First-principles data

Mg<sub>2</sub>LaZn<sub>2</sub> [No. 139], -3% biaxial strain in the (110) plane, other dimensions held by SevenNet-l3i5 (machine-learned potential) → lowest zone-center optical phonon frequency (negative if imaginary) 64.27 cm^-1
Hf<sub>2</sub>TiRu<sub>3</sub>Fe<sub>3</sub>Pb<sub>3</sub> [No. 44] by DFT (PBEsol) → lowest zone-center optical phonon frequency (negative if imaginary) 83.63 cm^-1